Computed values

Task: estimate the r2SCAN result for neutral interstitial Cu in Sn2Pb4Se3Te3 in P1 (24-atom supercell, elemental reference states).
Answer: defect formation energy 1.26 eV

Task: estimate the HSE06 result for a neutral Y vacancy in Y2IrNiAl in Imm2 (30-atom cell, from the pure elements) (remark: doubtful: it includes the strain energy of another functional's geometry).
Answer: defect formation energy 2.89 eV

Task: estimate the PBEsol result for a neutral O vacancy (3-fold site) in U2Cs2O7 in C2/m (33-atom supercell, elemental reference states).
Answer: defect formation energy 5.12 eV

Q: What does r²SCAN+rVV10 give for a neutral As-on-In antisite defect (site 1 of 4) in In6NP4As in R3 (24-atom supercell, elemental reference states)?
A: The defect formation energy is 2.00 eV.

Task: estimate the PBEsol result for a neutral vanadium vacancy (site 2 of 3) in Mo4WV3 in P4/mmm (32-atom supercell, elemental reference states).
Answer: defect formation energy 4.05 eV

Q: What does HSE06 give for a neutral Bi-on-Ac antisite defect in BiAcNa2Se4 in P2/m (32-atom supercell, elemental reference states) (remark: doubtful: it includes the strain energy of another functional's geometry)?
A: The defect formation energy is 4.56 eV.

Task: estimate the r²SCAN+rVV10 result for a neutral Ga vacancy in BaGa2O4 in Ama2 (42-atom cell, from the pure elements) (remark: doubtful: it includes the strain energy of another functional's geometry).
Answer: defect formation energy 8.78 eV

Q: What does SOGGA give for a neutral P vacancy in Ca5P3H in P6_3/mcm (36-atom supercell, elemental reference states) (remark: doubtful: it includes the strain energy of another functional's geometry)?
A: The defect formation energy is 3.87 eV.

Task: estimate the HSE06 result for a neutral U vacancy in Ga3U in Pm-3m (U-rich environment, 32 atoms per supercell) (remark: doubtful: it includes the strain energy of another functional's geometry).
Answer: defect formation energy 3.33 eV

Q: What does BEEF-vdW give for a neutral P-on-As antisite defect in a sheet of AsP5 (As-rich environment, 30 atoms per supercell)?
A: The defect formation energy is -0.28 eV.

Q: What does HSE06 give for a neutral Mg-on-Zn antisite (14-fold site) in MgCu3Zn9 in P-1 (26-atom cell, from the pure elements) (remark: doubtful: it includes the strain energy of another functional's geometry)?
A: The defect formation energy is 0.06 eV.

Q: What does PBEsol give for a neutral Zn vacancy (site 1 of 2) in Mg3Zn4O7 in C2/m (42-atom cell, from the pure elements)?
A: The defect formation energy is 4.58 eV.

Task: estimate the PET-OMat-S (machine-learned potential) result for a neutral Cu interstitial in CuCo2Te4 in I41/amd (28-atom cell, from the pure elements).
Answer: defect formation energy 0.89 eV

Task: estimate the r²SCAN+D3(BJ)-ATM result for neutral interstitial Sn in SnTi2ZrS8 in P2/m (24-atom supercell, elemental reference states).
Answer: defect formation energy 0.48 eV

Q: What does r2SCAN give for neutral interstitial N in Sn4Ag3MgBa2 in P-4m2 (30-atom supercell, elemental reference states)?
A: The defect formation energy is 0.90 eV.

Q: What does PBEsol give for neutral interstitial Mg in Zn4Mg6Ba in P-6m2 (33-atom supercell, elemental reference states)?
A: The defect formation energy is 1.63 eV.

Task: estimate the r2SCAN result for a neutral Ir vacancy (9-fold site) in IrTiSc in P31m (27-atom supercell, elemental reference states).
Answer: defect formation energy 4.60 eV

Q: What does r²SCAN+SOC give for a neutral Sn-on-Y antisite defect in Sn2YMg in P4/mmm (32-atom supercell, elemental reference states)?
A: The defect formation energy is 2.86 eV.

Task: estimate the PBEsol result for a neutral Bi vacancy (site 2 of 3) in Bi3Ba5O in Fmmm (36-atom supercell, elemental reference states).
Answer: defect formation energy 1.82 eV

Q: What does HSE06+D3(BJ) give for a neutral Zr-on-Sn antisite (site 3 of 4) in ZrSn4S4Se6 in P3m1 (45-atom cell, from the pure elements) (remark: doubtful: it includes the strain energy of another functional's geometry)?
A: The defect formation energy is -2.62 eV.

Task: estimate the r2SCAN result for neutral interstitial O in Zn2CuRu in C2/m (36-atom supercell, elemental reference states).
Answer: defect formation energy -0.43 eV

Task: estimate the HSE06 result for a neutral Pd vacancy in AlAu8Pd2 in P-1 (33-atom supercell, elemental reference states) (remark: doubtful: it includes the strain energy of another functional's geometry).
Answer: defect formation energy 1.08 eV

Task: estimate the HSE06 result for a neutral Ge vacancy (site 4 of 4) in FeLa2Ge4 in Amm2 (35-atom supercell, elemental reference states) (remark: doubtful: it includes the strain energy of another functional's geometry).
Answer: defect formation energy 1.23 eV

Q: What does vdW-DF2 give for a neutral Se vacancy (site 2 of 3) in a sheet of Ga2In2Se3Te (32-atom supercell, elemental reference states) (remark: doubtful: it includes the strain energy of another functional's geometry)?
A: The defect formation energy is 1.23 eV.